Sc4Ge2O [I4/mmm], aluminum atom occupying a germanium lattice site (Al_Ge), substitution level 1/10 by PET-MAD-S 1.6 (machine-learned potential) -> substitution energy 1.28 eV
CaZrAsPO8 [Cm] by BEEF-vdW -> energy of mixing from CaZrP2O8 and CaZrAs2O8 in the C2/m structure 5.485 meV/atom
Ir8Ni [I4/mmm], (1 1 0) face, 11.4 Å thick by r2SCAN -> surface energy 3.04 J/m²
CaO2 [Immm] by HSE06 -> calculated band gap 4.25 eV